Within DFT-r2SCAN, Ag$_3$SiO$_4$ [C2/c, #15] (remark: the magnetic order is undecided) is found to have a net magnetic moment of 0.08 μB/atom. Hf$_3$NiS$_6$ [R3, #146] was studied in DFT-HSE06, where its calculated least direct gap equals 1.51 eV and its calculated band gap with spin-orbit coupling equals 1.19 eV.